Simulation summary

With HSE06 hybrid DFT, we obtain for NiSe$_{2}$ (space group Pbca) a density of states within about 0.4 eV of the Fermi energy of 0.507 states/eV per atom.
With GGA-PBEsol, we obtain for Si$_{2}$CP$_{4}$ (space group Aea2) (+1.8% shear deformation between [010] and [100]) a density of states within about 0.4 eV of the Fermi energy of 0.155 states/eV per atom, an E$_{strain}$ of 0.114 meV/atom and a shearing stress (τ) of 0.095 GPa.
Calculations on KRbLiHgF$_{6}$ (space group P4/nmm) with r2SCAN-L yield a density of states within about 0.4 eV of the Fermi energy of 0.458 states/eV per atom.
With DFT-LDA, we obtain for TaSn$_{2}$Pt$_{2}$S$_{10}$ (space group C2/m) a density of states within about 0.4 eV of the Fermi energy of 0.270 states/eV per atom.